Simulation summary

Mn4CuC2As (P-6m2) (on the lattice of Mn4AuC2As) was studied in PBEsol, where its transverse speed of sound in a polycrystal equals 3.102 km/s and its elastic Debye temperature equals 460.9 K.